Relaxed structures from a DFT study of Ru substituting for Co at the coincidence interface of B20 CoSi(001) with Ti-terminated TiN(111)

They can include metastable forms and reference structures, such as a clean host or a free molecule. Learned potentials proposed many of the starting structures, and made any amorphous part.

A periodic cell (Co71N45RuSi72Ti60), relaxed in r2SCAN with the first 54 atoms held:
249
Lattice="8.7644 0 0 -4.3822 13.1466 0 -0.7296 0.1152 23.0593" pbc="T T T"
N 1.45 0.997 18.618
N 7.294 0.954 18.637
N 2.917 3.534 18.581
N 0.014 3.611 18.566
N 5.823 3.569 18.634
N -1.472 6.168 18.585
N 1.44 6.208 18.599
N 4.365 6.162 18.616
N 4.38 0.949 18.683
N -2.945 8.817 18.679
N -0.006 8.824 18.674
N 2.901 8.774 18.662
N -1.475 11.44 18.699
N -4.361 11.509 18.673
N 1.457 11.472 18.734
Ti 2.895 5.268 19.647
Ti -1.435 2.768 19.661
Ti -1.472 7.897 19.737
Ti 2.973 10.552 19.706
Ti 0.004 0.122 19.779
Ti 2.877 0.099 19.753
Ti 4.371 2.693 19.843
Ti 1.453 2.789 19.82
Ti 5.835 5.296 19.815
Ti -0.015 5.352 19.8
Ti 4.337 7.865 19.83
Ti -2.953 10.542 19.849
Ti 1.444 7.903 19.906
Ti -0.01 10.596 19.942
Ti 1.472 13.241 19.915
Co -0.924 4.048 21.729
Co 3.558 4.154 21.725
Si 2.731 1.835 21.796
Si -1.687 6.347 21.818
Si 2.69 6.474 21.803
Si 6.923 1.785 21.872
Co -0.784 8.612 21.863
Co 3.519 8.699 21.856
Co -0.718 12.825 21.891
Co 3.406 12.785 21.879
Si -1.666 10.73 22
Si 2.469 10.727 22.034
Si 1.313 4.169 22.196
Si -3.056 12.839 22.184
Si 5.69 4.057 22.405
Si -3.041 8.518 22.393
Co 0.435 1.923 22.494
Co 0.453 6.366 22.608
Co 4.849 6.366 22.59
Si 1.326 8.508 22.609
Co 4.795 1.92 22.721
Co -3.926 10.729 22.677
Si 1.307 12.811 22.71
Co 0.402 10.696 22.89
Co -1.034 5.249 0.843
Co 3.329 5.256 0.801
Co 3.307 0.833 0.851
Co 7.76 0.873 0.942
Si -0.134 3.098 0.875
Si 4.185 3.12 0.885
Si -0.161 7.493 0.945
Si 4.245 7.512 0.931
Co -1.064 9.61 0.972
Co 3.349 9.646 1.013
Si 4.251 11.864 1.02
Si -0.198 11.881 1.051
Si 1.206 0.907 1.692
Si 1.209 5.279 1.667
Si 5.583 5.287 1.663
Si 5.57 0.917 1.776
Co 2.075 3.037 1.755
Co 6.478 3.048 1.775
Co -2.303 7.433 1.802
Co 2.09 7.428 1.806
Si -3.181 9.677 1.769
Si 1.202 9.663 1.861
Co -2.311 11.817 1.869
Co 2.089 11.823 1.903
Co -0.116 3.968 3.032
Co 4.259 3.97 3.023
Si 3.373 1.731 3.112
Si 7.778 1.739 3.136
Si -0.991 6.1 3.094
Si 3.394 6.104 3.085
Co -0.129 8.337 3.108
Co 4.266 8.348 3.102
Co -0.127 12.749 3.138
Co 4.273 12.752 3.132
Si -1 10.494 3.192
Si 3.404 10.505 3.206
Si 2.012 3.913 3.89
Si 6.406 3.916 3.897
Co 1.152 1.772 3.993
Co 5.526 1.772 3.994
Co 1.144 6.158 3.961
Co 5.523 6.154 3.951
Si -2.358 8.301 3.954
Si 2.029 8.297 3.962
Co -3.229 10.545 4.048
Si -2.372 12.684 3.988
Si 2.018 12.686 4.006
Co 1.144 10.545 4.057
Co -1.037 5.233 5.23
Co 3.322 5.225 5.214
Co 3.328 0.852 5.283
Co 7.729 0.857 5.289
Si -0.177 3.09 5.295
Si 4.195 3.083 5.268
Si -0.165 7.483 5.325
Si 4.219 7.482 5.32
Co -1.047 9.626 5.322
Co 3.334 9.626 5.319
Si -0.178 11.857 5.382
Si 4.213 11.862 5.385
Si 5.583 5.253 6.037
Si 5.583 0.888 6.148
Co 2.059 3.025 6.143
Co 6.459 3.019 6.147
Si 1.181 5.28 6.088
Si 1.183 0.895 6.165
Co 2.055 7.449 6.167
Co -2.298 7.454 6.159
Si -3.178 9.685 6.191
Si 1.202 9.684 6.196
Co -2.316 11.808 6.258
Co 2.076 11.809 6.251
Co 4.251 3.927 7.371
Co -0.125 3.952 7.42
Si 3.329 6.092 7.413
Si 3.37 1.706 7.503
Si -0.963 6.104 7.504
Co -0.11 8.363 7.481
Co 4.257 8.387 7.457
Co -0.1 12.729 7.505
Co 4.262 12.738 7.524
Si 7.776 1.716 7.588
Si -0.99 10.501 7.622
Si 3.392 10.506 7.633
Si 1.977 3.891 8.238
Co 5.566 1.745 8.346
Si 6.452 3.876 8.285
Co 1.12 6.173 8.321
Ru 5.509 6.151 8.306
Si -2.318 8.325 8.348
Co 1.108 1.793 8.434
Si 2.029 8.289 8.352
Si -2.399 12.66 8.399
Si 2.056 12.678 8.415
Co -3.251 10.534 8.5
Co 1.153 10.536 8.453
Co 3.297 5.169 9.479
Co 3.316 0.827 9.62
Si 4.216 3.065 9.623
Co -1.015 5.153 9.719
Co -1.008 9.547 9.77
Co 3.354 9.539 9.77
Co 7.731 0.821 9.862
Si 4.207 7.405 9.853
Si -0.17 11.839 9.941
Si -0.148 7.381 9.956
Si -0.142 3.046 10.165
Si 4.22 11.732 10.178
Si 5.358 5.11 10.399
Si 1.236 5.156 10.361
Si 5.429 0.939 10.472
Co 2.197 3.061 10.464
Co 6.319 3.059 10.496
Co 2.093 7.284 10.513
Si 1.212 9.56 10.547
Si 1.261 0.918 10.557
Co -2.327 7.203 10.574
Si -3.161 9.441 10.565
Co -2.296 11.754 10.634
Co 1.977 11.859 10.629
Ti 4.395 2.705 12.434
Ti 2.917 5.334 12.416
Ti 2.917 0.096 12.509
Ti -0.027 5.401 12.514
Ti 4.37 8.038 12.486
Ti -1.499 8.067 12.547
Ti -0.007 10.638 12.549
Ti -4.39 13.146 12.542
Ti 1.418 2.689 12.6
Ti 7.316 2.677 12.592
Ti 1.455 8.036 12.636
Ti 2.906 10.584 12.571
Ti 5.899 5.397 12.68
Ti -2.944 10.667 12.714
Ti 1.494 13.173 12.701
N 4.383 4.463 13.644
N -0.011 1.789 13.74
N 2.926 1.838 13.67
N 5.837 1.835 13.724
N -1.438 4.429 13.692
N 1.453 4.492 13.662
N -0.02 7.119 13.69
N 2.921 7.106 13.693
N 5.827 7.167 13.722
N -1.475 9.776 13.749
N -0.013 12.369 13.724
N 4.362 9.73 13.77
N 1.452 9.768 13.784
N 2.933 12.319 13.793
N -2.921 12.399 13.776
Ti 1.459 0.961 14.934
Ti 4.367 0.968 14.942
Ti -0.014 3.603 14.927
Ti 2.935 3.603 14.855
Ti 5.832 3.57 14.894
Ti -1.464 6.219 14.912
Ti 1.462 6.212 14.873
Ti 4.357 6.215 14.884
Ti -0.023 8.861 14.945
Ti 7.314 0.95 14.959
Ti 2.917 8.845 14.951
Ti -2.933 8.852 14.956
Ti -1.441 11.493 14.964
Ti 1.439 11.463 14.968
Ti 4.36 11.488 14.997
N 4.373 2.709 16.149
N 2.917 5.339 16.13
N -0.006 5.351 16.148
N -0.002 0.08 16.204
N 1.468 2.717 16.154
N 7.292 2.71 16.16
N 5.829 5.344 16.15
N -1.473 7.968 16.188
N 1.445 7.972 16.189
N 4.37 7.964 16.181
N -2.923 10.596 16.225
N -0.011 10.593 16.229
N 2.909 10.583 16.219
N -1.454 13.222 16.2
N 1.443 13.219 16.214
Ti 0.008 1.828 17.405
Ti 2.916 1.833 17.416
Ti 5.825 1.818 17.421
Ti 1.443 4.447 17.355
Ti 4.393 4.444 17.4
Ti -1.48 4.472 17.404
Ti -0.002 7.087 17.419
Ti 2.905 7.092 17.419
Ti 5.818 7.08 17.428
Ti -2.931 12.33 17.432
Ti -1.466 9.727 17.487
Ti 1.436 9.721 17.486
Ti 4.375 9.711 17.472
Ti 0.006 12.333 17.508
Ti 2.906 12.359 17.474

A slab (Co71N45RuSi72Ti60, net moment 9.9 μB), relaxed in r2SCAN with the first 54 atoms held:
249
Lattice="8.7644 0 0 -4.3822 13.1466 0 0 0 34.04" pbc="T T F"
N 2.917 3.534 12.516
N 0.014 3.611 12.501
N -1.472 6.168 12.519
N 1.44 6.208 12.533
N 4.38 0.949 12.618
N 1.45 0.997 12.553
N 7.294 0.954 12.572
N 5.823 3.569 12.569
N 4.365 6.162 12.551
N -0.006 8.824 12.609
N 2.901 8.774 12.597
N 5.819 8.817 12.614
N -1.475 11.44 12.634
N 4.403 11.509 12.608
N 1.457 11.472 12.668
Ti 7.329 2.768 13.596
Ti 2.895 5.268 13.582
Ti 2.973 10.552 13.641
Ti 0.004 0.122 13.714
Ti 2.877 0.099 13.688
Ti -0.015 5.352 13.735
Ti -1.472 7.897 13.672
Ti 5.854 0.094 13.85
Ti 4.371 2.693 13.777
Ti 1.453 2.789 13.754
Ti 5.835 5.296 13.75
Ti 1.444 7.903 13.841
Ti 4.337 7.865 13.765
Ti -2.953 10.542 13.784
Ti -0.01 10.596 13.877
Si 2.731 1.835 15.731
Co -0.924 4.048 15.664
Co 3.558 4.154 15.66
Si 2.69 6.474 15.738
Si 6.923 1.785 15.807
Si -1.687 6.347 15.753
Co -0.784 8.612 15.798
Co 3.519 8.699 15.791
Co -0.718 12.825 15.825
Co 3.406 12.785 15.813
Si -1.666 10.73 15.935
Si 2.469 10.727 15.968
Si 1.313 4.169 16.13
Si -3.056 12.839 16.119
Si 5.69 4.057 16.34
Si 5.723 8.518 16.328
Co 0.435 1.923 16.429
Co 0.453 6.366 16.543
Co 4.849 6.366 16.525
Si 1.326 8.508 16.544
Co 4.838 10.729 16.612
Si 1.307 12.811 16.645
Co 4.795 1.92 16.656
Co 0.402 10.696 16.824
Ti -0.01 0.081 6.525
Ti 2.912 0.081 6.526
Ti 5.834 0.083 6.527
Ti 1.451 2.716 6.505
Ti 4.373 2.715 6.508
Ti 7.296 2.717 6.509
Ti -0.01 5.358 6.502
Ti 2.912 5.357 6.504
Ti 5.835 5.36 6.505
Ti -1.471 7.991 6.519
Ti 1.449 7.993 6.52
Ti 4.374 7.992 6.52
Ti -2.931 10.609 6.531
Ti -0.01 10.608 6.533
Ti 2.913 10.611 6.535
N -0.01 1.832 7.634
N 2.916 1.831 7.635
N 5.833 1.831 7.638
N -1.472 4.468 7.623
N 1.454 4.469 7.624
N 4.373 4.469 7.623
N -0.011 7.106 7.639
N 2.913 7.105 7.637
N 5.833 7.106 7.641
N -1.47 9.73 7.661
N 1.451 9.731 7.662
N 4.371 9.729 7.66
N -2.928 12.351 7.657
N -0.009 12.351 7.66
N 2.91 12.35 7.658
Ti -0.012 3.582 8.833
Ti 2.918 3.58 8.838
Ti 5.832 3.576 8.835
Ti -1.471 6.214 8.844
Ti 1.453 6.215 8.833
Ti 4.37 6.212 8.84
Ti 4.373 0.946 8.862
Ti 7.294 0.949 8.857
Ti 1.454 0.953 8.853
Ti -2.93 8.848 8.874
Ti -0.01 8.846 8.874
Ti 2.91 8.844 8.872
Ti -1.464 11.473 8.884
Ti 1.45 11.47 8.883
Ti 4.373 11.471 8.874
N -0.009 0.074 10.124
N 2.921 0.064 10.126
N 5.829 0.068 10.136
N 1.457 2.704 10.092
N 4.378 2.698 10.097
N 7.291 2.704 10.094
N -0.009 5.345 10.091
N 2.915 5.334 10.084
N 5.83 5.337 10.091
N -1.475 7.966 10.12
N 1.448 7.971 10.124
N 4.372 7.967 10.118
N -2.929 10.591 10.139
N 2.908 10.589 10.14
N -0.009 10.59 10.151
Ti 0.006 1.829 11.339
Ti 1.438 4.448 11.305
Ti 4.392 4.443 11.346
Ti -1.482 4.471 11.341
Ti 2.917 1.825 11.356
Ti 5.827 1.813 11.358
Ti -0.004 7.092 11.362
Ti 2.906 7.094 11.361
Ti 5.819 7.078 11.368
Ti -1.464 9.723 11.417
Ti 1.437 9.722 11.421
Ti 4.372 9.714 11.395
Ti -2.937 12.326 11.366
Ti 0.008 12.326 11.438
Ti 2.908 12.355 11.401
Co 2.559 0.957 17.848
Co -1.782 5.374 17.843
Co 2.593 5.376 17.803
Co 7.019 0.997 17.944
Si -0.875 3.223 17.879
Si 3.454 3.243 17.883
Si -0.892 7.611 17.941
Si 3.506 7.628 17.927
Co -1.811 9.733 17.966
Co 2.615 9.762 18.011
Si -0.923 12.005 18.042
Si 3.508 11.985 18.013
Si 0.464 1.038 18.706
Si 0.474 5.403 18.674
Si 4.842 5.405 18.675
Si 4.835 1.045 18.78
Co 1.345 3.158 18.758
Co 5.74 3.174 18.786
Co 1.358 7.541 18.811
Co 5.729 7.535 18.8
Si 4.841 9.794 18.775
Si 0.469 9.781 18.859
Co -3.043 11.93 18.862
Co 1.355 11.947 18.904
Co -0.843 4.099 20.042
Co 3.52 4.098 20.035
Si 2.641 1.865 20.125
Si 7.046 1.872 20.143
Si -1.723 6.219 20.114
Si 2.663 6.224 20.109
Co -0.863 8.452 20.107
Co 3.536 8.46 20.106
Co -0.872 12.88 20.128
Co 3.545 12.878 20.127
Si -1.734 10.612 20.188
Si 2.67 10.624 20.2
Si 1.289 4.047 20.921
Si 5.668 4.049 20.923
Co 0.421 1.914 21.005
Co 4.788 1.914 21.002
Co 0.419 6.274 20.984
Co 4.796 6.272 20.981
Si 1.296 8.41 20.973
Si 5.672 8.412 20.964
Co 0.408 10.666 21.049
Co 4.801 10.668 21.044
Si -3.102 12.817 20.993
Si 1.279 12.821 21.001
Co 2.601 0.996 22.294
Co 6.988 0.996 22.29
Si -0.903 3.23 22.319
Si 3.474 3.232 22.317
Co -1.777 5.359 22.265
Co 2.605 5.362 22.264
Si -0.901 7.591 22.334
Si 3.487 7.596 22.337
Co -1.783 9.736 22.31
Co 2.609 9.741 22.311
Si -0.916 11.992 22.368
Si 3.482 11.995 22.369
Si 0.468 5.411 23.128
Si 4.85 5.411 23.128
Si 0.463 1.04 23.159
Si 4.84 1.04 23.152
Co 1.336 3.181 23.191
Co 5.717 3.179 23.187
Co 1.337 7.551 23.203
Co 5.718 7.55 23.204
Si 0.47 9.794 23.167
Si 4.852 9.798 23.178
Co -3.05 11.949 23.247
Co 1.331 11.947 23.225
Si 2.641 1.87 24.546
Si 7.028 1.869 24.546
Co -0.844 4.104 24.465
Co 3.538 4.108 24.463
Si -1.731 6.233 24.537
Si 2.651 6.239 24.537
Co -0.834 8.474 24.476
Co 3.544 8.475 24.49
Co -0.859 12.872 24.506
Co 3.535 12.872 24.509
Si -1.735 10.611 24.56
Si 2.651 10.621 24.562
Si 1.281 4.05 25.349
Si 5.664 4.04 25.348
Co 0.396 1.901 25.379
Co 4.779 1.898 25.363
Co 0.403 6.266 25.359
Co 4.784 6.259 25.362
Si 1.289 8.412 25.366
Si 5.679 8.396 25.366
Co 0.398 10.645 25.385
Co 4.79 10.62 25.414
Si -3.121 12.805 25.439
Si 1.269 12.814 25.37
Co -1.739 5.33 26.639
Co 2.645 5.34 26.638
Co 2.65 1.015 26.651
Co 7.007 0.974 26.652
Co -1.716 9.674 26.651
Co 2.631 9.712 26.662
Si 3.438 11.97 26.816
Si -0.865 3.202 26.917
Si 3.517 3.212 26.911
Si -0.857 7.544 26.921
Si 3.519 7.553 26.918
Si -0.914 11.974 26.854
Si 4.864 0.979 27.531
Co 5.705 3.134 27.482
Co 1.323 3.174 27.48
Si 4.88 5.326 27.526
Si 0.499 5.35 27.525
Co 1.33 7.506 27.487
Co 5.714 7.473 27.486
Si 4.875 9.628 27.543
Si 0.489 9.691 27.533
Co 1.272 11.897 27.504
Si 0.485 1.038 27.569
Ru -3.123 11.895 27.682

A slab (Co71N45RuSi72Ti60, net moment 9.1 μB), relaxed in r2SCAN with the first 54 atoms held:
249
Lattice="8.7644 0 0 -4.3822 13.1466 0 0 0 34.04" pbc="T T F"
N 2.917 3.534 12.516
N 0.014 3.611 12.501
N -1.472 6.168 12.519
N 1.44 6.208 12.533
N 4.38 0.949 12.618
N 1.45 0.997 12.553
N 7.294 0.954 12.572
N 5.823 3.569 12.569
N 4.365 6.162 12.551
N -0.006 8.824 12.609
N 2.901 8.774 12.597
N 5.819 8.817 12.614
N -1.475 11.44 12.634
N 4.403 11.509 12.608
N 1.457 11.472 12.668
Ti 7.329 2.768 13.596
Ti 2.895 5.268 13.582
Ti 2.973 10.552 13.641
Ti 0.004 0.122 13.714
Ti 2.877 0.099 13.688
Ti -0.015 5.352 13.735
Ti -1.472 7.897 13.672
Ti 5.854 0.094 13.85
Ti 4.371 2.693 13.777
Ti 1.453 2.789 13.754
Ti 5.835 5.296 13.75
Ti 1.444 7.903 13.841
Ti 4.337 7.865 13.765
Ti -2.953 10.542 13.784
Ti -0.01 10.596 13.877
Si 2.731 1.835 15.731
Co -0.924 4.048 15.664
Co 3.558 4.154 15.66
Si 2.69 6.474 15.738
Si 6.923 1.785 15.807
Si -1.687 6.347 15.753
Co -0.784 8.612 15.798
Co 3.519 8.699 15.791
Co -0.718 12.825 15.825
Co 3.406 12.785 15.813
Si -1.666 10.73 15.935
Si 2.469 10.727 15.968
Si 1.313 4.169 16.13
Si -3.056 12.839 16.119
Si 5.69 4.057 16.34
Si 5.723 8.518 16.328
Co 0.435 1.923 16.429
Co 0.453 6.366 16.543
Co 4.849 6.366 16.525
Si 1.326 8.508 16.544
Co 4.838 10.729 16.612
Si 1.307 12.811 16.645
Co 4.795 1.92 16.656
Co 0.402 10.696 16.824
Ti -0.01 0.081 6.525
Ti 2.912 0.08 6.527
Ti 5.834 0.082 6.527
Ti 1.451 2.716 6.506
Ti 4.373 2.715 6.508
Ti 7.296 2.717 6.51
Ti -0.01 5.357 6.502
Ti 2.911 5.357 6.504
Ti 5.834 5.36 6.505
Ti -1.471 7.991 6.52
Ti 1.449 7.992 6.52
Ti 4.374 7.992 6.521
Ti -2.931 10.608 6.531
Ti -0.011 10.608 6.534
Ti 2.912 10.61 6.536
N -0.01 1.831 7.635
N 2.916 1.831 7.636
N 5.833 1.831 7.638
N -1.473 4.468 7.623
N 1.453 4.468 7.624
N 4.373 4.469 7.624
N -0.011 7.105 7.639
N 2.912 7.104 7.637
N 5.833 7.106 7.642
N -1.47 9.73 7.661
N 1.451 9.73 7.662
N 4.371 9.729 7.66
N 2.91 12.35 7.658
N -2.928 12.35 7.658
N -0.009 12.351 7.66
Ti -0.013 3.582 8.833
Ti 2.917 3.58 8.838
Ti 5.832 3.575 8.836
Ti -1.471 6.214 8.845
Ti 1.453 6.214 8.834
Ti 4.37 6.211 8.841
Ti 4.373 0.946 8.862
Ti 7.293 0.949 8.858
Ti 1.454 0.953 8.853
Ti -2.93 8.847 8.875
Ti -0.011 8.845 8.874
Ti 2.909 8.843 8.872
Ti -1.464 11.473 8.885
Ti 1.45 11.469 8.883
Ti 4.373 11.471 8.874
N -0.009 0.074 10.124
N 2.921 0.064 10.126
N 5.829 0.068 10.136
N 1.457 2.704 10.092
N 4.378 2.697 10.097
N 7.291 2.704 10.094
N -0.01 5.345 10.091
N 2.914 5.334 10.084
N 5.83 5.337 10.091
N -1.475 7.966 10.121
N 1.448 7.971 10.124
N 4.372 7.966 10.119
N -2.929 10.59 10.139
N 2.909 10.589 10.141
N -0.009 10.589 10.152
Ti 0.006 1.829 11.339
Ti 1.438 4.448 11.306
Ti 4.392 4.443 11.346
Ti -1.482 4.471 11.341
Ti 2.917 1.825 11.356
Ti 5.827 1.812 11.358
Ti -0.004 7.092 11.363
Ti 2.906 7.094 11.361
Ti 5.819 7.078 11.369
Ti -1.464 9.723 11.417
Ti 1.437 9.722 11.421
Ti 4.372 9.714 11.395
Ti -2.937 12.325 11.366
Ti 0.008 12.326 11.438
Ti 2.908 12.355 11.401
Co 2.559 0.958 17.848
Co -1.782 5.373 17.843
Co 2.594 5.375 17.804
Co 7.02 0.997 17.945
Si -0.875 3.223 17.88
Si 3.455 3.243 17.884
Si -0.891 7.61 17.941
Si 3.507 7.627 17.927
Co -1.811 9.733 17.966
Co 2.616 9.762 18.01
Si -0.922 12.006 18.041
Si 3.509 11.986 18.013
Si 0.465 1.039 18.707
Si 0.475 5.403 18.675
Si 4.842 5.404 18.677
Si 4.836 1.047 18.781
Co 1.346 3.159 18.76
Co 5.74 3.174 18.79
Co 1.358 7.539 18.811
Co 5.73 7.534 18.799
Si 4.842 9.793 18.774
Si 0.469 9.781 18.858
Co -3.041 11.931 18.86
Co 1.355 11.948 18.904
Co -0.841 4.1 20.045
Co 3.522 4.097 20.04
Si 2.644 1.867 20.128
Si 7.048 1.874 20.146
Si -1.722 6.218 20.115
Si 2.663 6.222 20.11
Co -0.862 8.451 20.106
Co 3.536 8.458 20.104
Co -0.87 12.883 20.127
Co 3.546 12.879 20.127
Si -1.732 10.613 20.185
Si 2.67 10.623 20.197
Si 1.29 4.047 20.925
Si 5.669 4.049 20.928
Co 0.422 1.917 21.008
Co 4.793 1.916 21.01
Co 0.419 6.273 20.987
Co 4.796 6.27 20.982
Si 1.295 8.408 20.971
Si 5.672 8.41 20.961
Co 0.41 10.667 21.047
Co 4.802 10.668 21.037
Si -3.099 12.82 20.988
Si 1.281 12.823 21.001
Co 2.605 0.998 22.296
Co 6.986 0.998 22.298
Si -0.901 3.234 22.324
Si 3.476 3.231 22.327
Co -1.778 5.36 22.267
Co 2.605 5.359 22.268
Si -0.902 7.592 22.334
Si 3.484 7.593 22.334
Co -1.782 9.737 22.304
Co 2.605 9.738 22.306
Si -0.909 11.995 22.363
Si 3.479 11.992 22.359
Si 0.467 5.412 23.133
Si 4.85 5.412 23.134
Si 0.469 1.046 23.158
Si 4.846 1.046 23.167
Co 1.338 3.183 23.202
Co 5.722 3.183 23.203
Co 1.336 7.549 23.202
Co 5.717 7.551 23.202
Si 0.47 9.791 23.165
Si 4.851 9.793 23.165
Co -3.046 11.943 23.228
Co 1.334 11.944 23.224
Co -0.842 4.111 24.475
Co 3.535 4.109 24.473
Si -1.733 6.241 24.537
Si 2.648 6.24 24.542
Co -0.841 8.477 24.478
Co 3.539 8.478 24.48
Co -0.848 12.873 24.502
Co 3.558 12.867 24.48
Si 2.644 1.863 24.56
Si 7.043 1.873 24.551
Si -1.735 10.62 24.56
Si 2.654 10.623 24.566
Co 0.424 1.899 25.385
Co 4.763 1.907 25.393
Si 1.282 4.047 25.362
Si 5.661 4.051 25.364
Co 0.399 6.269 25.366
Co 4.781 6.273 25.366
Si 1.285 8.412 25.365
Si 5.665 8.418 25.363
Co 0.401 10.63 25.382
Co 4.787 10.641 25.389
Si -3.105 12.796 25.399
Si 1.259 12.775 25.378
Co 2.635 5.348 26.645
Co -1.747 5.36 26.642
Co -1.737 9.7 26.65
Co 2.642 0.958 26.68
Ru 7.022 0.951 26.746
Co 2.643 9.699 26.66
Si 3.497 3.211 26.901
Si -0.874 3.258 26.905
Si -0.862 7.569 26.92
Si 3.52 7.566 26.922
Si -0.874 11.938 26.901
Si 3.533 11.882 27
Co 1.318 3.139 27.503
Co 5.665 3.193 27.519
Si 0.496 5.348 27.539
Si 4.87 5.372 27.539
Co 1.326 7.503 27.493
Co 5.707 7.519 27.493
Si 0.494 9.688 27.545
Co 1.285 11.843 27.529
Co -3.033 11.86 27.519
Si 0.551 0.925 27.592
Si 4.809 0.969 27.594
Si 4.89 9.709 27.552
